DFT results

Cs2NaLaBr4Cl2 [I4/mmm] / PBEsol+D3(BJ) / me*: 1.12 mₑ
Sn₃As₂S₆ [P3̄] / r2SCAN meta-GGA (remark: doubtful) / me*: 0.39 mₑ
Hf2ZrS4Se2 [C2], sheet, 3 layers / r2SCAN+D3(BJ) (remark: doubtful) / me*: 0.47 mₑ
Sn₂BO₃Br [P321] / GGA-PBEsol (remark: doubtful) / me*: 0.89 mₑ
NaSrAs [F4̄3m] / GGA-PBEsol / me*: 0.17 mₑ
CaAg₂GeS₂Se₂ [C2] / r2SCAN meta-GGA / me*: 0.25 mₑ
BiRhBr₆ [C2], free-standing 2D crystal, 2-layer-thick film / r2SCAN+rVV10 / me*: 5.17 mₑ
Be₃HgTeS₃ [R3m] / r2SCAN meta-GGA / me*: 0.22 mₑ
HfTeSe₄ [C2/m], free-standing 2D crystal, 2-layer-thick film / r2SCAN meta-GGA (remark: doubtful) / me*: 0.16 mₑ
ReSeTe [P1̄] / MS-B86bl / me*: 1.62 mₑ
ThOHCl [R3̄m], free-standing 2D crystal, 2-layer-thick film / rVV10 (remark: doubtful) / me*: 3.44 mₑ
Li₂H₈AsPC₂O₆ [P2₁] / rVV10 / me*: 0.64 mₑ
rutile titanium dioxide [P4₂/mnm] / r2SCAN meta-GGA (remark: doubtful) / me*: 0.89 mₑ [experiment: TiO2 (anatase, I41/amd): electron mass = 1 m_e (single crystal)]
Ba₂Zn₂O₂SeTe [P3m1] / r2SCAN+D3(BJ)-ATM / me*: 0.24 mₑ
BaSr₂O₃ [Immm] / HSE06 hybrid DFT (remark: doubtful) / me*: 0.50 mₑ
CdMg₅O₆ [Cm] / DFT-LDA / me*: 0.30 mₑ
Al₃PAs₂ [Imm2] / TPSS (remark: doubtful) / me*: 0.31 mₑ
YAuO2 [R-3m] / HSE06 hybrid DFT / me*: 0.39 mₑ
Ta₃TeI₇ [P6₃mc], free-standing 2D crystal, 2-layer-thick film / HISS+SOC (remark: doubtful) / me*: 1.46 mₑ
ScSe₂ [P1̄], free-standing 2D crystal, 2-layer-thick film / SCAN+rVV10 (remark: doubtful) / me*: 0.89 mₑ
B6Sb [R-3m] / r2SCAN meta-GGA / me*: 0.22 mₑ
VCoSi [R-3m] / r2SCAN+rVV10 (remark: doubtful: the gap is so narrow that the bands may be inverted) / me*: 4.35 mₑ
Sn₄PtS₈Se₂ [Cm] / r2SCAN+D3(BJ) (remark: doubtful) / me*: 0.88 mₑ
Sc₂O₂ClBr [Pmm2] / HSE06+D3 (remark: doubtful) / me*: 1.65 mₑ
GaAl₂In₂BP₆ [Cm] / r2SCAN meta-GGA / me*: 0.42 mₑ
Mg2MnI4Br2 [C2/m] / rVV10 (remark: doubtful) / me*: 1.79 mₑ
SrCa₂V₂O₈ [C2/m] / vdW-DF3-opt2 / me*: 1.92 mₑ
PbCdBr2I2 [C2/m], sheet, 2 layers / r2SCAN+D3(BJ) (remark: doubtful) / me*: 0.80 mₑ
Mg₄Ag₂InGaS₈ [Amm2] / AM05 / me*: 0.21 mₑ
Sr2Al2O5 [Ima2] / N12 / me*: 0.46 mₑ
Rb₂GeClIBr₂ [Immm] / HSE06 hybrid DFT / me*: 0.14 mₑ
SnSSe [C2/c], sheet, 1 layer / r2SCAN+D3(BJ) (remark: doubtful) / me*: 0.35 mₑ